Simulation summary

Calculations on Mg2SSe4Zn3 [R3m, no. 160] (under biaxial strain of -1.6% in the (10-10) plane) with r2SCAN yield an energy relative to the unstrained cell of 3.933 meV/atom and a mean in-plane stress, positive in tension of -1.697 GPa.